Computed values

| Compound | System | Theory | Remark | Result |
|---|---|---|---|---|
| the reaction Ir(EtCp)(CO)2* → Ir(CO)2* + (EtCp)* on Ir(111) precovered with 5.6 CO per nm² | 1.61 nm² cell | harmonic transition-state theory on r²SCAN+rVV10//rev-vdW-DF2 | the same calculation in rev-vdW-DF2 missed its lab check on clean surfaces' barriers; any barrier to entering the layer is left out; may be too fast, as any rise to the separated fragments isn't counted | log10(reaction probability per collision from the gas) at 300 °C, site blocking by the layer ignored 0.0 |
| surface reaction WCl5* → WCl4* + Cl* on silicon-terminated tetragonal WSi2(112) precovered with 4.8 CH3/nm² | lateral cell area: 1.24 nm² | harmonic transition-state theory on rev-vdW-DF2 | this method missed its lab check on clean surfaces' barriers; the surface itself rearranges; the layer rearranges into a higher form than its reference, and a lower one may exist; getting through the layer probably has a higher barrier; may be too fast, as any rise to the separated fragments isn't counted | log10(reaction probability per collision from the gas) at 300 °C, site blocking by the layer ignored -7.2 |
| dissociation of adsorbed Co(CO)3(NO) into adsorbed Co(CO)2(NO) and CO on the Co/Si-terminated CoSi(100) surface bearing 12.8 H atoms per nm² | lateral cell area: 1.17 nm² | harmonic transition-state theory on rev-vdW-DF2 | this method missed its lab check on clean surfaces' barriers; the layer rearranges into a higher form than its reference, and a lower one may exist; the barrier may be far too high, as the top wasn't joined to the reactant; no saddle, as the path falls straight to the products; may be too fast, as any rise to the separated fragments isn't counted | log10(reaction probability per collision from the gas) at 300 °C, site blocking by the layer ignored -3.5 |
| elementary step Rh(CH2CHCH2)(CO)2* → Rh(CO)2* + CH2CHCH2* on RhAl(110) (Al/Rh termination) precovered with 5.9 CH3 per nm² | lateral cell area: 1.01 nm² | harmonic transition-state theory on RPBE//rev-vdW-DF2 | the barrier may be too high, as the path starts above the reactants' lowest state; the layer rearranges into a higher form than its reference, and a lower one may exist; the saddle is mainly another motion than the bond's breaking; may be too fast, as any rise to the separated fragments isn't counted | log10(reaction probability per collision from the gas) at 300 °C, site blocking by the layer ignored -27.6 |
| reaction Al(CH3)3* → Al(CH3)2* + CH3* on Al-terminated RuAl(100) precovered with 2.5 Me-amd per nm² | 1.61 nm² cell, Me-amd: N,N'-dimethylacetamidinate | harmonic transition-state theory on optB88-vdW//rev-vdW-DF2 | the same calculation in rev-vdW-DF2 missed its lab check on clean surfaces' barriers; the layer rearranges into a higher form than its reference, and a lower one may exist; any barrier to entering the layer is left out | log10(reaction probability per collision from the gas) at 300 °C, site blocking by the layer ignored -5.6 |
| (CH3)3CNH2* → CH3C(CH2)(CH3)NH2* + H*, Rh(111), 2.5 Me-amd nm⁻² precoverage | 1.57 nm² cell, Me-amd: N,N'-dimethylacetamidinate | harmonic transition-state theory on optB88-vdW//rev-vdW-DF2 | the same calculation in rev-vdW-DF2 missed its lab check on clean surfaces' barriers; any barrier to entering the layer is left out; may be too fast, as any rise to the separated fragments isn't counted | log10(reaction probability per collision from the gas) at 300 °C, site blocking by the layer ignored -1.6 |
| reaction PtF6* → PtF5* + F* on Si-terminated PtSi(011) (axes b < a < c) precovered with 3.8 CH3 per nm² | lateral cell area: 1.58 nm² | harmonic transition-state theory on rev-vdW-DF2 | this method missed its lab check on clean surfaces' barriers; any barrier to entering the layer is left out; no saddle, as the path falls straight to the products; may be too fast, as any rise to the separated fragments isn't counted; further bonds break past the saddle | log10(reaction probability per collision from the gas) at 300 °C, site blocking by the layer ignored 0.0 |
| surface reaction CO(ad) → C(ad) + O(ad) on Mo(110) with coadsorbed iodine at 6.2 atoms/nm² | lateral cell area: 1.12 nm² | harmonic transition-state theory on rev-vdW-DF2 | this method missed its lab check on clean surfaces' barriers; the barrier may be too high, as the path starts above the reactants' lowest state; any barrier to entering the layer is left out | log10(reaction probability per collision from the gas) at 300 °C, site blocking by the layer ignored -0.1 |
| reaction Ti(N(CH3)2)2Cl2* → Ti(N(CH3)2)Cl2* + N(CH3)2* on Si-terminated C54-TiSi2(111) precovered with 8.8 Si per nm² | lateral cell area: 1.36 nm² | harmonic transition-state theory on RPBE//rev-vdW-DF2 | DFT didn't follow the whole path; may be too fast, as any rise to the separated fragments isn't counted | log10 of the reactive sticking coefficient at 300 °C -18.4 |
| loss of SiH3 from adsorbed SiH3N(CH3)2, giving N(CH3)2* and SiH3*, on Si-terminated TaSi2(10-12) already carrying 7.9 CH3 per nm² | lateral cell area: 1.53 nm² | harmonic transition-state theory on rev-vdW-DF2 | this method missed its lab check on clean surfaces' barriers; the layer has a lower arrangement that the search missed; the saddle has no imaginary mode on a rigid slab; the surface itself rearranges; the layer rearranges into a higher form than its reference, and a lower one may exist; may be too fast, as any rise to the separated fragments isn't counted | log10(reaction probability per collision from the gas) at 300 °C, site blocking by the layer ignored -15.3 |
| the reaction cyclo[C(CH3)(SiI3)CHCHCHCH]* → (MeCp)* + SiI3* on Si-terminated HfSi(210) (axes b < c < a) | - | harmonic transition-state theory on optB88-vdW//rev-vdW-DF2 | the same calculation in rev-vdW-DF2 missed its lab check on barriers; it probably has a faster way to split; further bonds break past the saddle | log10 of the reactive sticking coefficient at 300 °C 0.0 |
| the reaction Co(CH2CHCH2)(CO)3* → Co(CH2CHCH)(CO)3* + H* on Si-terminated CoSi2(111) precovered with 8.1 Cl per nm² | 1.49 nm² cell | harmonic transition-state theory on RPBE//rev-vdW-DF2 | the barrier may be too high, as the path starts above the reactants' lowest state; the layer rearranges into a higher form than its reference, and a lower one may exist; may be too fast, as any rise to the separated fragments isn't counted | log10(reaction probability per collision from the gas) at 300 °C, site blocking by the layer ignored -34.1 |
| AlCl3* decomposition to AlCl2* + Cl* over Al/Co-terminated CoAl(110) with 17.6 atoms/nm² of predeposited cobalt | lateral cell area: 0.91 nm² | harmonic transition-state theory on r²SCAN+rVV10//rev-vdW-DF2 | the same calculation in rev-vdW-DF2 missed its lab check on clean surfaces' barriers; the energy of spin polarization is rev-vdW-DF2's; no saddle was found on the path; the slab's lower magnetic state isn't used; may be too fast, as any rise to the separated fragments isn't counted; further bonds break past the saddle | log10 of the reactive sticking coefficient at 300 °C 0.0 |
| the reaction Ti(CH3)Cl3* → Ti(CH3)Cl2* + Cl* on Al-terminated Al3Ti(110) precovered with 7.1 CH3 per nm² | 1.4 nm² cell | harmonic transition-state theory on r²SCAN+rVV10//rev-vdW-DF2 | the same calculation in rev-vdW-DF2 missed its lab check on clean surfaces' barriers; the layer has a lower arrangement that the search missed; the surface itself rearranges; the layer rearranges into a higher form than its reference, and a lower one may exist; the search may have missed a lower arrangement of the layer; the layer is metastable; a lower path may have been missed; only an estimate, as no saddle converged; may be too fast, as any rise to the separated fragments isn't counted | log10(reaction probability per collision from the gas) at 300 °C, site blocking by the layer ignored -16.5 |
| the reaction HI* → H* + I* on Ru(0001) precovered with 2.9 PF3 per nm² | 1.02 nm² cell | harmonic transition-state theory on r²SCAN+rVV10//rev-vdW-DF2 | the same calculation in rev-vdW-DF2 missed its lab check on clean surfaces' barriers; any barrier to entering the layer is left out; the saddle is mainly another motion than the bond's breaking | log10(reaction probability per collision from the gas) at 300 °C, site blocking by the layer ignored 0.0 |
| reaction SiH3Cl* → SiH2Cl* + H* on Si-terminated IrSi(011) (axes b < a < c) precovered with 4.4 PF3 per nm² | lateral cell area: 1.57 nm² | harmonic transition-state theory on optB88-vdW//rev-vdW-DF2 | the same calculation in rev-vdW-DF2 missed its lab check on clean surfaces' barriers; any barrier to entering the layer is left out | log10(reaction probability per collision from the gas) at 300 °C, site blocking by the layer ignored -3.6 |
| the reaction H2* → 2 H* on Al/Ni-terminated NiAl(110) precovered with 4.3 N(CH3)2 per nm² | 0.94 nm² cell | harmonic transition-state theory on RPBE//rev-vdW-DF2 | the barrier may be far too high, as the path may not begin at the reactant's lowest pose; any barrier to entering the layer is left out | log10(reaction probability per collision from the gas) at 300 °C, site blocking by the layer ignored -7.0 |
| reaction Al(N(CH3)2)3* → Al(N(CH3)2)2* + N(CH3)2* on Al/Sc-terminated Al3Sc(111) precovered with 6.9 Cl per nm² | lateral cell area: 2.03 nm² | harmonic transition-state theory on optB88-vdW//rev-vdW-DF2 | the same calculation in rev-vdW-DF2 missed its lab check on clean surfaces' barriers; may be too fast, as any rise to the separated fragments isn't counted | log10(reaction probability per collision from the gas) at 300 °C, site blocking by the layer ignored -0.6 |
| reaction Mo(C6H6)2* → Mo(C6H6)* + C6H6* on Si-terminated tetragonal MoSi2(112) precovered with 1.2 C6H6 per nm² | lateral cell area: 1.65 nm² | harmonic transition-state theory on r²SCAN+rVV10//rev-vdW-DF2 | the same calculation in rev-vdW-DF2 missed its lab check on clean surfaces' barriers; the path may rise further; any barrier to entering the layer is left out; only an estimate, as no saddle converged; may be too fast, as any rise to the separated fragments isn't counted | log10(reaction probability per collision from the gas) at 300 °C, site blocking by the layer ignored 0.0 |
| H loss from Si3H8* to give SiH3SiHSiH3* and H* on the Si-terminated (110) facet of Mo3Si already carrying 7.4 Br adatoms per nm² | lateral cell area: 1.35 nm² | harmonic transition-state theory on r²SCAN+rVV10//rev-vdW-DF2 | the same calculation in rev-vdW-DF2 missed its lab check on clean surfaces' barriers; the saddle has no imaginary mode on a rigid slab | log10(reaction probability per collision from the gas) at 300 °C, site blocking by the layer ignored -12.4 |
| conversion of the adsorbed copper complex Cu(dmap)2 into Cu(CH3N(CH3)CH2CH(CH2)O)(dmap)* + H* on Al-terminated θ-CuAl2(001) bearing 2.7 C2H5 per nm² | 1.83 nm² cell, dmap: 1-dimethylamino-2-propoxide | harmonic transition-state theory on RPBE//rev-vdW-DF2 | the surface itself rearranges; may be too fast, as any rise to the separated fragments isn't counted | log10(reaction probability per collision from the gas) at 300 °C, site blocking by the layer ignored -6.4 |
| SiF4* → SiF3* + F* on Ru/Si-terminated RuSi(110) (CsCl-type) with 12.3 F per nm² already adsorbed | lateral cell area: 0.97 nm² | harmonic transition-state theory on optB88-vdW//rev-vdW-DF2 | the same calculation in rev-vdW-DF2 missed its lab check on clean surfaces' barriers; the layer has a lower arrangement that the search missed; the surface itself rearranges; counts from the reactant's rearranged layer; may include a further rebuilding of the surface | log10(reaction probability per collision from the gas) at 300 °C, site blocking by the layer ignored -19.1 |
| reaction Ni(acac)2* → Ni(acac)* + acac* on Ni/Si-terminated NiSi(111) precovered with 2.6 H per nm² | 1.54 nm² cell, acac: acetylacetonate | harmonic transition-state theory on RPBE//rev-vdW-DF2 | the layer rearranges into a higher form than its reference, and a lower one may exist; the path may rise further; only an estimate, as no saddle converged; may be too fast, as any rise to the separated fragments isn't counted; DFT didn't follow the whole path | log10(reaction probability per collision from the gas) at 300 °C, site blocking by the layer ignored -16.1 |
| reaction AlH(CH3)2* → Al(CH3)2* + H* on Al-terminated γ-TiAl(110) precovered with 17.5 Al per nm² | lateral cell area: 1.37 nm² | harmonic transition-state theory on RPBE//rev-vdW-DF2 | - | log10 of the reactive sticking coefficient at 300 °C -0.7 |